CSi (F4̄3m), Si-site Nb in the core of the 30° Si-core Shockley partial, Burgers vector 1/6⟨112⟩, line along ⟨110⟩, glide plane (111), core structure: glide set, with its core atoms paired along the line, one defect per 12.3 Å of line / DFT-r2SCAN / shortest interatomic distance from Nb in the bulk crystal (charge state +1): 2.02 Å / Löwdin charge of Nb in the bulk, charge state +1: 1.21 e